Computed values

crystal; symmetry; functional; result
Ba₃HfSb₂O₉; P3m1; r2SCAN; "ρ 7.16 g/cc; E_hull (compound itself excluded from the hull) 68 meV per atom; cohesive energy per atom 5.55 eV/atom"
Cs₂PtP₂; Cmcm; r²SCAN+rVV10; "ρ 5.57 g/cc; E_hull (compound itself excluded from the hull) -17 meV per atom; cohesive energy per atom 3.64 eV/atom"
KPd₃BiS₂; R3̄m; r2SCAN; "ρ 6.12 g/cc; cohesive energy per atom 3.55 eV/atom; electronic DOS g(E_F) 0.571 per eV per atom"
CaLaInBr₆; P6̄; r2SCAN; "ρ 4.78 g/cc; E_hull (compound itself excluded from the hull) 29 meV per atom; cohesive energy per atom 3.76 eV/atom"